Formula, Space group, Case, Method, Remark, Substitution energy [eV]
WTaTi2N4, #156, "substitutional O on the N site (next to 3 Ti and 3 W), 1 in every 16 substituted", WC, doubtful: it includes the strain energy of another functional's geometry, -0.32
β-Sn3N4, P63/m, "O substituting for N (site 2 of 2), 1 in 16", GGA-PBEsol, -, -2.37